MACE-MPA-0 (machine-learned potential) predicts that zinc replacing gallium (site 2 of 2) in gallium aluminum arsenide (Ga3Al2As5) (Cm, #8) (1 in 9) has a substitutional energy of 0.4 eV. DFT-PBEsol gives silicon replacing phosphorus in AlP (aluminum monophosphide) (I-4m2, #119) (under -0.8% of biaxial strain in the (001) plane, 1 in 27) (remark: doubtful: the moment doesn't fit the electron count, so bands are partly filled on this k-mesh) a calculated widest DOS gap near the Fermi level E_F of 1.043 eV and a calculated energy gap between occupied and unoccupied states of 0.000 eV. Experimentally, undoped AlP (phase not stated) has a band gap of 2.5 eV (indirect, at low temperature). RPBE gives a (001)-oriented bcc elemental iron surface (11.3 Å film) (remark: doubtful: it includes the strain energy of another functional's geometry) a surface energy per unit area of 2.3 J/m2. As measured, Fe (δ, Im-3m) has a mean surface energy of 1.91 J/m² (at melting point, in argon, zero creep). PET-OMat-S (machine-learned potential) gives hafnium manganese iron silicide (HfMn3Fe3Si6) (P2, #3) (remark: not the ground state) a V/N of 13 Å³/atom.